Calculated properties

## (C5H5)Al(CH<sub>3</sub>CH(CH<sub>2</sub>)CH<sub>3</sub>)(a) → Al(CH<sub>3</sub>CH(CH<sub>2</sub>)CH<sub>3</sub>)(a) + C5H5(a) over Al/Ir-terminated IrAl(110)
optB88-vdW//rev-vdW-DF2 results
remark: the same calculation in rev-vdW-DF2 missed its lab check; the saddle is mainly another motion than the bond's breaking
forward barrier E<sub>a</sub>,fwd, referenced to the adsorbed reactant: 0.75 eV

## wurtzite gallium nitride, Fe in an interstitial position (Fe<sub>i</sub>), charge-state-specific ground-state geometry
HSE06 results
remark: not checked against measurements
hydrostatic strain-induced shift in formation energy for charge state q = +2 at ΔV/V = -1.5%, with E<sub>F</sub> at the valence band maximum: 237 meV
hydrostatic strain-induced shift in formation energy for charge state q = +2 at ΔV/V = +1.5%, with E<sub>F</sub> at the valence band maximum: -230 meV
change in defect formation energy at -2% biaxial strain in the (001) plane for charge state +2, with the Fermi level at the VBM: 671 meV
change in defect formation energy at +2% biaxial strain in the (001) plane for charge state +2, with the Fermi level at the VBM: -346 meV
change in defect formation energy at -1% strain under uniaxial stress along [100] for charge state +2, most favorable orientation, Fermi level at the VBM: 179 meV
change in defect formation energy at +1% strain under uniaxial stress along [100] for charge state +2, most favorable orientation, Fermi level at the VBM: -49 meV